DFT results

## initially clean bixbyite Y$_{2}$O$_{3}$(111) after adsorption of 4.6 HBr/nm², reaction HBr(g) → HBr(surface, split or whole), periodic surface cell, 1.94 nm² in area
HSE06//r²SCAN+rVV10 results
remark: not checked against measurements; a rebuilt layer, which a real surface needn't reach
average reaction energy from zero to this coverage: -2.33 eV
mean differential reaction energy over the coverage step from 3.1 per nm² to this coverage: -1.73 eV